Simulation summary

We ran rev-vdW-DF2 on the band of the O-H stretch of hydrogen-bonded OH bonded to Si (the 2nd highest in wavenumber of 4 such; one mode per cell) at the reacting site before the step Si-O-H* + HfCl4 → Si-O-HfCl3* + HCl (earlier: SiCl4 binds at O-H and loses Cl as HCl, then H2O replaces the grafted group's Cl with OH, releasing HCl (three times)) on SiO2(101) (α-cristobalite, 4.9 single silanols/nm²) (supercell cross-section 1.6 nm²) (remark: such values missed their lab check in r2SCAN+rVV10) and found that its band position (harmonic approximation) is 3414 cm⁻¹.
When substitutional Si on the Hf site neighboring substitutional Si on the Hf site in HfO2 (hafnium(IV) oxide) (Pca2_1) (charge -2, C1 symmetry, local vibrational mode: the 3rd highest of 7) is calculated with HSE06 at r2SCAN's lattice (remark: its lab check passed, but had no case like this), the harmonic wavenumber ν̃ is 892 cm⁻¹.
We ran r2SCAN+rVV10 on a gain peak (mostly the C-O stretch of O bonded to C and Ru) in the infrared difference spectrum (after less before, reacting groups only, field normal to the surface, 20 cm-1 line width) of the step W(CO)5* → W(CO)4* + CO* (earlier: W(CO)6 dissociates at its bond to CO) on clean (0001) surface of ruthenium (supercell cross-section 1.0 nm²) (remark: such values missed their lab check in r2SCAN+rVV10; the product may have lower forms) and found that its band position (harmonic approximation) is 1534 cm⁻¹.
When the band of the antisymmetric Ga-C stretch of CH3 bonded to Ga (one mode per cell) at the reacting site after the step Ga(CH3)3(g) → Ga(CH3)2* + CH3* (at two bonded surface atoms (bare Si and bare Si)) on otherwise H-saturated Si(110) surface (supercell cross-section 1.3 nm²) is calculated with DFT (PBEsol) (remark: the product may have lower forms), the band position (harmonic approximation) is 560 cm⁻¹.
When substitutional Sc on the Ga site neighboring interstitial N in hexagonal gallium mononitride (charge +1, Cs symmetry, local vibrational mode: the 2nd highest of 2, in a phonon gap) is calculated with PBEsol at r2SCAN's lattice (remark: its lab check passed, but had no case like this), the harmonic wavenumber ν̃ is 379 cm⁻¹.
When Mg on Al's site next to interstitial H in wurtzite AlN (P63mc) (charge 0, Cs symmetry, local vibrational mode: the 2nd highest of 3, a bend or wag of H across its bond to N) is calculated with r2SCAN meta-GGA, the harmonic wavenumber ν̃ is 1006 cm⁻¹.